Simulation summary

Compound & Space group & System & lab value & Method & Remark & Enthalpy of formation [eV per atom] \\
\hline
V$_{2}$FeCo$_{3}$ & #5 & - & - & SOGGA11 & - & -0.08 \\
PbO & #186 & - & PbO (phase not stated): formation enthalpy -217.32 kJ/mol, or -1.1262 eV/atom (298.15 K) & HSE & doubtful: it includes the strain energy of another functional's geometry & -0.84 \\
SrTiNiAs$_{2}$ & #5 & - & - & GGA-PBEsol & - & -0.81 \\
Sr2PtZn & P21/m & - & - & DFT-LDA & doubtful: it includes the strain energy of another functional's geometry & -0.53 \\
MgYAu$_{2}$ & #194 & - & - & GGA-PBEsol & - & -0.79 \\
Ga2SiO & I-42d & - & - & RPA@r2SCAN & - & -0.60 \\
ScRe$_{5}$ & #12 & - & - & MACE-MPA-0 (machine-learned potential) & - & 0.06 \\
RhAu$_{4}$ & #71 & - & - & vdW-DF-cx & - & 0.12 \\
ordered Hf$_{0.5}$Ti$_{0.5}$SnSe$_{4}$ & #2 & - & - & HSE06+D3(BJ) & doubtful: it includes the strain energy of another functional's geometry & -0.84 \\
C$_{14}$H$_{14}$N$_{4}$S$_{6}$ & #2 & - & - & r2SCAN+D3(BJ) & - & -0.04 \\
HfW$_{2}$Sn & #11 & - & - & r²SCAN & - & 0.03 \\
WGeO4 & P4/mmm & - & - & r²SCAN & - & -1.54 \\
Hf$_{2}$ZnAl & #47 & - & - & HSE & doubtful: it includes the strain energy of another functional's geometry & -0.24 \\
In$_{2}$Ga$_{5}$As$_{5}$Sb$_{2}$ & #160 & - & - & r²SCAN & - & -0.34 \\
In$_{5}$GaP$_{5}$Sb & #25 & - & - & GGA-PBEsol & - & -0.17 \\
Fe$_{2}$In$_{3}$ & #164 & - & - & DFT-LDA & - & 0.12 \\
Pd6CoPtNi4 & Amm2 & - & - & PET-OMat-S (machine-learned potential) & - & 0.02 \\
HfTiMn$_{3}$Ge$_{4}$ & #42 & - & - & r²SCAN & doubtful: it includes the strain energy of another functional's geometry & -0.29 \\
LaY3Zn3Ga & R-3m & R-3m order with 25% unlike pairs & - & GGA-PBEsol & - & -0.40 \\
L12 AgCu$_{3}$ & - & - & - & GGA-PBEsol & - & 0.08 \\
NbVF$_{6}$ & #225 & - & - & r²SCAN & not the ground state & -3.17 \\
TaRh$_{2}$B$_{4}$ & #71 & - & - & AM05 & - & -0.65 \\
Zr10MoW & P-1 & - & - & r²SCAN & - & 0.05 \\
K$_{3}$SF & #221 & - & - & DFT-LDA & - & -2.03 \\
NbRu$_{5}$PtAl$_{5}$ & #119 & - & - & HSE & - & -1.00 \\
NbO$_{2}$ & #141 & - & NbO2 (I41/a): formation enthalpy -796.2 kJ/mol, or -2.751 eV/atom (298 K) & r²SCAN & - & -2.72 \\
Ru$_{3}$Ge & #194 & - & - & MACE-MPA-0 (machine-learned potential) & - & 0.05 \\
V$_{6}$C$_{3}$O & #146 & - & - & SCAN & doubtful: it includes the strain energy of another functional's geometry & -0.85 \\
Ba$_{2}$FeCoO$_{6}$ & #225 & - & - & DFT-LDA & doubtful: it includes the strain energy of another functional's geometry & -2.28 \\
Hf$_{5}$C$_{4}$P & #71 & - & - & r2SCAN+D3(BJ)-ATM & - & -1.11 \\
Pb2CdZnSe4 & Pm & - & - & rMS-RPBEl & doubtful: it includes the strain energy of another functional's geometry & -0.44 \\
monoclinic SnZnGeO5 & C2/c & - & - & r²SCAN & - & -1.79 \\